Ca6Ge2O in No. 225 by r²SCAN => elastic constant (C11) 98.0 GPa, elastic constant (C12) 20.2 GPa, elastic constant (C44) 44.5 GPa
ScHfNiSi2 in No. 12 by r²SCAN => elastic constant (C11) 277 GPa, elastic constant (C12) 97.3 GPa, elastic constant (C13) 85.2 GPa, elastic constant (C22) 260 GPa, elastic constant (C23) 95.9 GPa, elastic constant (C33) 263 GPa